First-principles data

Calculations on ordered Cd0.5Hg0.5Te (P3m1, No. 156) (under uniaxial strain of +1% in the [11-20] direction) with PET-OMAD-S (machine-learned potential) yield a lowest zone-centre optic mode frequency (negative when imaginary) of 19.19 cm-1. Calculations on Mg2CdZnO4 (P3m1, No. 156) with LDA yield a lowest zone-centre optic mode frequency (negative when imaginary) of 55.18 cm-1. With SevenNet-l3i5 (machine-learned potential), we obtain for AgCdO2 (R-3m) a lowest zone-centre optic mode frequency (negative when imaginary) of -112.5 cm-1. Calculations on Si3As4 (P31c, No. 159) with PET-MAD-S 1.6+D3(BJ) (machine-learned potential) yield a lowest zone-centre optic mode frequency (negative when imaginary) of 58.91 cm-1.